Computed values

| crystal | symmetry | method | remark | result |
|---|---|---|---|---|
| cubic FePV | No. 216 | GGA-PBEsol | doubtful | mean electronic relative permittivity 26.87; mean lattice thermal conductivity at 300 K 66.31 W/(m K); mean lattice thermal conductivity at 300 K with a single isotope of each element 67.63 W/(m K); long-wavelength refractive index (mean over directions) 5.184 |
| AlBPSb | P3m1 | GGA-PBEsol | doubtful | mean electronic relative permittivity 10.78; mean lattice thermal conductivity at 300 K 72.91 W/(m K); lattice thermal conductivity across the c axis at 300 K 85.22 W/(m K); lattice thermal conductivity along the c axis at 300 K 48.30 W/(m K); mean lattice thermal conductivity at 300 K with a single isotope of each element 75.34 W/(m K); long-wavelength refractive index (mean over directions) 3.283 |